Calculated properties

vdW-DF2 run on EtCOOH adsorbed on Ir(111), with a quarter layer of O in fcc hollows (2×2), coverage 0.98 per nm², reacted: split into C3H5O (on Ir and O) and OH (on Ir), 1 C-O bond opened (remark: not checked against measurements; other products may be lower) finished: reactive adsorption energy from the gas (negative if exothermic) = -0.87 eV
HSE06 ΔSCF on r2SCAN geometries run on 4H-silicon carbide in P6_3mc, No. 186, substitutional chlorine on the carbon site, 4H polytype, charge +3, on the C site with 4 Si at 1.89 Å, atom: Si with 3 C at 1.82 Å and 1 Cl at 2.38 Å, 2.4 Å from the defect (remark: such values missed their lab check; the frozen core may make Si's shifts 10 to 20% too large) finished: Si 2p core-level shift relative to the same site in the perfect crystal = 2.18 eV, Si 2p core-level shift with respect to the site-averaged pristine bulk value = 2.16 eV
r2SCAN+rVV10//rev-vdW-DF2 run on the reaction CCHCH2CCCHCHC* → CCH2CHC* + CCHCHC* on Ru(0001) precovered with 2.0 CN per nm², 1.02 nm² cell (remark: the same calculation in rev-vdW-DF2 missed its lab check on clean surfaces' barriers; close to its periodic image, so may depend on the cell's size) finished: activation barrier relative to the adsorbed reactant = 0.89 eV, ETS − E(separately adsorbed products) = 1.43 eV, transition-state destabilization relative to the clean surface, both energies referenced to the gas (positive = less stable) = 0.16 eV
HSE06 on r2SCAN+rVV10 geometries run on polar Pca2₁ ZrO2 with cation-site Y and anion-site F fractions of 3.12% and 1.56% respectively, zero pressure, single Zr31YO63F SQS realization, lowest switching path found with all atoms free to move independently, 32 f.u. finished: theoretical band-gap energy (at the transition state) = 5.8 eV